hexagonal La₂O₃ [P3̄m1, No. 164] (under 2 GPa) was studied in PET-OMAD-S (machine-learned potential) (remark: doubtful: it relaxed to a cell whose proportions differ from the given one's by over 8%), where its lowest optical phonon frequency at Γ (imaginary shown as negative) equals 99.55 cm⁻¹.
Within GGA-PBEsol, bcc V (+1% uniaxial strain parallel to [001]) is found to have a resistivity–mean free path product in the basal plane of 3.376 10⁻¹⁶ Ω m², a product of resistivity and electron mean free path along the c direction of 3.425 10⁻¹⁶ Ω m², an E_strain of 0.549 meV per atom and a σ (uniaxial, tension positive) of 1.575 GPa.
tetragonal ZrO₂ (uniaxial [110] strain of +3%, laterally clamped) was studied in mBJ (remark: doubtful), where its hole effective mass mh* harmonically averaged over directions equals 1.545 m_e.
AlSb ((001) in-plane biaxial strain of +1%) was studied in GGA-PBEsol, where its theoretical Eg (direct) equals 1.323 eV. In the lab, unstrained AlSb (F-43m) shows a smallest direct gap of 2.27 eV (300 K).